First-principles data

Mg substituting for Ca in CaTl2O4 (Cmcm) (1 in 6) was studied in hybrid DFT (HSE06), where its energy of substitution equals 1.8 eV.
The Ge_C defect in LiScC2O6 (R-3) (sublattice concentration 1/8) was studied in DFT (r2SCAN) (remark: doubtful: two programs disagree under PBEsol), where its energy of substitution equals 1.0 eV.
Within DFT (r2SCAN), the As_N defect in SrNbNO2 (P4mm) (sublattice concentration 1/8) is found to have an energy of substitution of 2.4 eV.
The Bi_Lu defect in scheelite LuVO4 (sublattice concentration 1/8) was studied in DFT (r2SCAN), where its energy of substitution equals 6.9 eV.